Formula	Space group	Case	Theory	Work function [eV]	lab value
orthorhombic Ge1 Ir1 Ti1	No. 46	(110) surface plane	r2SCAN	4.33	-
tetragonal Mn2 Pt9 Ta1	No. 123	(113) surface plane	r2SCAN	5.20	-
tetragonal Ta8 Ti1	No. 139	(301) surface plane	r2SCAN	4.77	-
MgZr3Zn4	I4/mmm	(101) surface	r2SCAN	3.87	-
tetragonal Pd2 Sb2 Sr1	No. 129	(201) surface plane	r2SCAN	3.77	-
monoclinic Co7 Fe3	No. 12	(510) surface plane	r2SCAN	4.85	-
orthorhombic Cr2 Ga6 Hf3	No. 59	(001) surface plane	r2SCAN	3.94	-
monoclinic C4 Ti2 V3	No. 12	(010) surface plane	r2SCAN	3.95	-
orthorhombic Al2 Ru3 Si1	No. 65	(100) surface plane	r2SCAN	4.76	-
C40 TaSi<sub>2</sub>	No. 181	(22-43) surface plane	r2SCAN	4.47	TaSi2 (P6222): work function = 4.71 eV (298 K)
orthorhombic Au1 Pd2 Ti2	No. 63	(100) surface plane	r2SCAN	4.85	-
NbGe2	P6222	(11-21) surface	r2SCAN	4.32	-
β-FeB	Pnma	(210) surface	r2SCAN	5.03	FeB (Pnma): work function = 3.6 eV
orthorhombic Cr5 Ga1	No. 65	(100) surface plane	r2SCAN	4.65	-
cubic Pa1 Pd2 Sn1	No. 225	(110) surface plane	r2SCAN	3.31	-
tetragonal Ca5 F1 Si3	No. 140	(100) surface plane	r2SCAN	2.59	-
orthorhombic N1 Zn1 Zr3	No. 63	(010) surface plane	r2SCAN	3.91	-
orthorhombic Al6 Fe1	No. 63	(111) surface plane, spin-unpolarized	r2SCAN	4.32	-
tetragonal As2 Mg1 Ni4	No. 136	(111) surface plane, spin-unpolarized	r2SCAN	4.64	-
hexagonal Sn6 V6 Y1	No. 191	(10-11) surface plane	r2SCAN+rVV10	4.48	-
monoclinic Fe3 Mn2	No. 15	(010) surface plane	r2SCAN	4.05	-
monoclinic C1 Hf1 Zr1	No. 12	(31-1) surface plane	PBEsol	3.72	-
Fe5Si	P-3m1	(10-14) surface	r2SCAN	4.12	-
hexagonal Fe1 Rh3 Y2	No. 194	(11-22) surface plane	r2SCAN	3.58	-